Q: What does LDA give for InAg6Al (P-6m2, No. 187)?
A: The computed band gap is 0.00 eV.

Q: What does HISS give for Au2HgGeTe4 (I-42m, No. 121)?
A: The computed band gap is 0.00 eV.

Q: What does PBEsol+DMFT give for RhPd (P-6m2)?
A: The computed band gap is 0.00 eV.

Q: What does evGW@r2SCAN give for Sr3Ga3Ge2SbO14 (P321, No. 150) ((0001) in-plane biaxial strain of +3%)?
A: The computed band gap is 6.03 eV.

Task: estimate the LDA+SOC result for BiCuSeO (P4/nmm) (at 6 GPa) (remark: doubtful: the gap is so narrow that the bands may be crossed or inverted).
Answer: computed band gap 0.07 eV
In the lab, BiCuSeO (ZrCuSiAs type, P4/nmm) at ambient pressure shows a band gap of 0.8 eV.

Q: What does AM05 give for AlSiCN (P3m1, No. 156) (-0.8% [11-20] uniaxial strain)?
A: The computed band gap is 3.18 eV.

Q: What does HSE06 give for BaAuInGe2 (I4mm, No. 107) (using the BaAuAlGe2 cell parameters)?
A: The computed band gap is 0.00 eV.

Task: estimate the HSE06+D3(BJ) result for Hf3ZrSe6Te2 (P2/m).
Answer: computed band gap 0.00 eV